{"compound": "Nb6Pt7", "space_group": "R-3m", "method": "r2SCAN meta-GGA", "density of states within about 0.4 eV of the Fermi level [states/eV per atom]": 0.824}